First-principles data

Within DFT-PBEsol, a freestanding sheet of TaSe<sub>2</sub> is found to have a D(E) averaged from about 0.2 eV below to about 0.2 eV above E<sub>F</sub> of 0.807 states/eV per atom.